{"formula": "Sr5Ag6Hg(AsO4)6", "sg": "P-1, #2", "xc": "r2SCANh", "mean atomic volume [A^3/atom]": 15}
{"formula": "Cu3Si4O10(OH)2", "sg": "P-1", "xc": "r2SCAN+U+rVV10", "D_calc [g/cm3]": 3.70, "signed distance to the hull of all other phases (positive above) [meV per atom]": 16}
{"formula": "GaAl2N3 (gallium aluminum nitride)", "sg": "P3m1, #156", "xc": "DFT (r2SCAN)", "magnetization M [μB/atom]": 0.0}
{"formula": "SrLa2Al3O9 (strontium lanthanum aluminum oxide)", "sg": "P-3m1, #164", "case": "Vac_O^{0}, O-rich regime", "xc": "DFT (r2SCAN)", "formation energy [eV]": 0.3}